Simulation summary

With AMSET (on HSE06's bands), we obtain for orthorhombic K₂WSe₄ (Pnma, no. 62) a μn (photodiode) of 8.4 cm² V⁻¹ s⁻¹ and a μp in the photodiode of 6.8 cm² V⁻¹ s⁻¹.

With DFT (r2SCAN), we obtain for monoclinic SrAlRuO₅ (C2/c, no. 15) a modulus of rigidity (G) of 51 GPa and a Young's modulus of 135 GPa.

With Meep, on r²SCAN+rVV10, we obtain for antifluorite Ag₂Te a wire grid polariser extinction ratio (ER) at 365 nm of 30.6 dB and a wire grid polariser transmission at 365 nm of 65 %.

Calculations on AgHg2BS4 (I-4) with hybrid DFT (HSE06) yield a calculated band gap Eg of 1.27 eV.

Calculations on Sc2InN (P63/mmc) with DFT (r2SCAN) yield a heat of formation of -1.33 eV atom⁻¹.

With DFT (r2SCAN), we obtain for a (1 0 7)-oriented surface of tetragonal Ti₄Rh₃ (I4/mmm, no. 139) an E_surf of 1.90 J m-2.

With r²SCAN+rVV10, we obtain for mitrofanovite Pt3Te4 (R-3m) a heat of formation of -0.41 eV atom⁻¹.

With r²SCAN with spin-orbit coupling, by independent particles and with the shift to HSE06's gap, at 589 nm, we obtain for orthorhombic Bi₂WO₆ (Aea2, no. 41) (gap: HSE06, wavelength: 589, thickness: 500) a refractive index n at 589 nm with SOC (below the direct band gap) of 2.47 and a refractive-index anisotropy Δn at 589 nm (when below the direct energy gap, including spin-orbit effects) of 0.048.

Calculations on NaNbO2 (P63/mmc) with r²SCAN+rVV10 yield a heat of formation of -2.52 eV atom⁻¹.

With r²SCAN+rVV10, we obtain for the (11-28) surface of BaGaGe (P63/mmc) an E_surf of 0.77 J m-2.

Calculations on B1 NbC with isotropic Eliashberg theory in r²SCAN yield a superconducting transition temperature from isotropic Eliashberg theory of 16.3 K. In the lab, it shows a superconducting temperature of 10.3 K.

With anisotropic Eliashberg theory in r²SCAN, we obtain for hexagonal ZrReGe (P-62m, no. 189) an anisotropic Eliashberg Tc (r2SCAN) of 0.0 K.

With r²SCAN+U, we obtain for LiCoAlF6 (P42nm) (remark: the magnetic order is undecided) a net magnetic moment μ of 0.00 μB/atom.

Calculations on trigonal In₂TeO₆ (P321, no. 150) with hybrid DFT (HSE06) yield a volume of 12.3 A^3/atom.

Calculations on monoclinic V₈InC₄ (C2/m, no. 12) with DFT (r2SCAN) yield a volume of 11.5 A^3/atom.

Calculations on trigonal Gd₂SiI₂ (P-3m1, no. 164) with DFT (r2SCAN) yield a largest local moment of 7.06 Bohr magnetons, a magnetization of 0.00 T and an energy advantage of parallel spin alignment over the best alternative arrangement of -14 meV per magnetic atom.